HSE gives Al3PtNb2 (P63/mmc) a calculated band gap of 0.00 eV. rMS-RPBEl gives InAg7 (Fmmm) an energy of formation of -0.04 eV/atom. HLE17 predicts that AlIn4N3As2 (Cm) has a density of states within about 0.2 eV of the Fermi level of 0.070 states/eV per atom. GGA-PBEsol predicts that CdPd7 (Fm-3m) (-1.2% (110) biaxial strain) has a volume of 14.8 Å³/atom.